An O atom (bonded to 3 In and 1 Zn; 2.53 Å from the defect) at an O vacancy with one H 2.1 Å away (charge -1; as H on metal; the missing O was bonded to 3 In and 1 Zn; the metals nearest to the vacant site are Zn at 1.7 Å, In at 1.7 Å, In at 2.1 Å, In at 2.6 Å and Zn at 3.6 Å) in amorphous In-Ga-Zn-O (In:Ga:Zn = 2:1:2) was studied in LAK on r2SCAN geometries (remark: such values missed their lab check; a learned potential made the glass; it may ionize in a larger cell; metals trap two of the electrons, and in HSE06 such forms are almost never as stable as charge +1), where its ¹⁷O quadrupole coupling C_Q (eQV_zz/h) equals -1.89 MHz.
Within r2SCAN+rVV10//rev-vdW-DF2, the reaction Rh(cod)(Cp)* → Rh(cyclo[CH2CH2CHCHCH2CHCHCH])(Cp)* + H* on Rh(211) precovered with 7.9 NH per nm² (1.78 nm² cell, cod: 1,5-cyclooctadiene) (remark: the same calculation in rev-vdW-DF2 missed its lab check on clean surfaces' barriers; the slab's lower magnetic state isn't used; it binds differently on the clean surface) is found to have a transition-state energy relative to that on the clean surface, both referenced to the gas phase of 3.23 eV.
Within r2SCAN on r2SCAN+rVV10 geometries, a C atom (bonded to 2 H and 2 C; one of 2 alike) of intact adsorbed Ru(EtCp)2 on clean (100) surface of copper (adsorbed at an areal density of 0.99/nm²) (remark: partly dissociated, with a bond stretched by over 18%) is found to have a ground-state QTAIM charge of C of 0.11 e, a Bader charge on core-ionised C, counting the hole's positive charge of -1.06 e, a Bader electron gain ΔN of the adsorbate in response to core ionization (overestimates the transferred charge) of 0.59 and a range (max − min) of C 1s shifts over like atoms in the initial-state approximation of 0.05 eV.
Within rev-vdW-DF2, an ordered monolayer of the thiol C6H5F9S (R-SH → RS* + H*, R = 1H,1H,2H,2H-perfluorohexyl, H* on a surface anion) on clean AlN(10$\bar{1}$0) surface (2.16 molecules/nm², 1 per cell) is found to have a n(gauche) for the tail bonds of 0 per cell, a mean molecule–substrate bond count of 2 per molecule and a bond length ⟨r(S_mol–Al_surf)⟩ of 2.50 angstrom.
Si–C bond cleavage by aqueous F⁻ in the low-k organosilicate cluster model Si(OH)$_{3}$-CH$_{3}$ (2 additional explicit water molecules, 1 M etchant, associative mechanism) was studied in ωB97M-V/SMD//B3LYP-D4 (remark: this method missed its lab check), where its maximum Gibbs energy rise from the reactants or any minimum to a later transition state at 25 °C equals 144.7 kJ mol⁻¹, its common logarithm of the transition-state theory (TST) rate per bond per second in 1 molar etchant at 25 °C equals -12.6 and its base-10 logarithm of the second-order rate constant per bond in L/(mol·s) from the Eyring equation at 25 °C and infinite dilution equals -12.6.
Within HISS, V_O with 2 added F near the a-HfO$_{2}$/a-SiO$_{2}$ interface (5.5 Å into the a-SiO$_{2}$ from interface 1) (remark: one site in one model; not checked against measurements) is found to have an energy released on binding 2 free F atoms at constant charge 0 of 9.53 eV, an E$_{b}$ relative to 2 free F atoms (positive if bound), E$_{F}$ at the VBM of a-HfO$_{2}$ of 5.67 eV, an energy required to remove 2 F as free atoms, with E$_{F}$ at the mid-gap of amorphous HfO$_{2}$ of 9.53 eV and a total binding energy with respect to 2 isolated F atoms (positive = stable), Fermi level at the a-HfO$_{2}$ conduction band edge of 9.53 eV.
aqueous-phase scission of the germanium–silicon bond in Ge(SiH$_{3}$)(OH)$_{2}$-SiH$_{3}$ (a molecular model for SiGe) by the OH⁻ ion (cluster-continuum, 1 added explicit waters, etchant at 1 M, addition–elimination via an adduct) was studied in ωB97M-V/SMD//B3LYP-D4 (remark: this method missed its lab check; with so few waters the separated reactants lie too high, so the etchant seems too reactive), where its electronic energy change on forming the reactant complex from the isolated reactants equals -55.9 kJ mol⁻¹, its relative electronic energy of TS1 (Ge–O formation and H transfer, separated reactants set to zero) equals -37.0 kJ mol⁻¹, its electronic energy ΔE of the first intermediate (an adduct) with the separated reactants as zero equals -54.2 kJ mol⁻¹, its electronic energy of TS2 (Ge-Si bond cleavage) relative to the separated reactants equals -1.9 kJ mol⁻¹, its electronic energy of the second intermediate (bond cleaved, new group on the central atom) relative to the separated reactants equals -13.6 kJ mol⁻¹ and its third-step (H transfer) transition-state electronic energy relative to the reactants at infinite separation equals 16.4 kJ mol⁻¹.
Within PBEsol on r2SCAN geometries, the recoil ejection of N from the surface of (110) surface of molybdenum, initially bare, with 3.6 nitrogen atoms added per square nanometer (N knocked outward at 0° to the surface normal, no atom higher, 3 N-Mo bonds to the substrate, 0.84 nm² supercell at 0 K) (remark: the same calculation in r2SCAN missed its lab check on differences between elements' cohesive energies) is found to have a rigid dissociation energy for loss of neutral N (no atoms relaxed) of 7.67 eV.
Ge-substituted Hf$_{0.25}$Zr$_{0.75}$O$_{2}$ with the tetragonal P42/nmc structure and an Ge cation fraction of 3.12% (unstressed, disorder represented by a single Zr$_{24}$Hf$_{7}$GeO$_{64}$ quasirandom cell) was studied in PBEsol (remark: the same calculation in r2SCAN+rVV10 missed its lab check), where its ΔE relative to the polar Pca2_1 phase equals 10.9 meV per formula unit.
Within rev-vdW-DF2//r2SCAN+rVV10, the reaction PH3(g) + CH3* → PH2* + CH4(g) (exchange with a surface group; the molecule's H atom bonds to the surface group's C atom, and the rest of the molecule stays on the surface) at a surface Ga atom on otherwise clean GaAs(111)A 2×2 surface (with an H-terminated As neighbour, 1.66 nm² supercell) (remark: not checked against measurements) is found to have a transition-state energy relative to the adsorbed state of 1.09 eV, an E$_{TS}$ − E(separated reactants) of 0.58 eV and an E$_{a}$,rev (from adsorbed products) of 1.46 eV.
interstitial H in amorphous In-Ga-Mg-O with an In:Ga:Mg atomic ratio of 1:1:1 (structure 5, 154 atoms per cell, E$_{F}$ = E$_{C}$, μ = ½E(H$_{2}$)) was studied in DD-PBE0 (remark: a learned potential made the glass; not checked against measurements), where its lowest defect formation energy over all sites, charge state +1 equals -0.72 eV, its minimum formation energy across sites in the -1 charge state, excluding non-hydride configurations at -1 equals -0.04 eV and its formation energy of a hydroxyl with two nearby trapped electrons at the most stable site in charge state -1 equals -0.69 eV.
the aqueous cleavage of the Si-N bond of SiF3-NHSiH3 (a cluster model of silicon nitride) by H3PO4 (no further explicit waters, etchant at 1 mol/L, associative path) was studied in ωB97M-V/SMD//B3LYP-D4 (remark: this method missed its lab check; ωB97M-V's Si-N barriers are far below those from measured etch rates), where its maximum Gibbs energy rise from the reactants or any minimum to a later transition state at 25 °C equals 35.9 kJ mol⁻¹ and its common logarithm of the transition-state theory (TST) rate per bond per second in 1 molar etchant at 25 °C equals 6.5.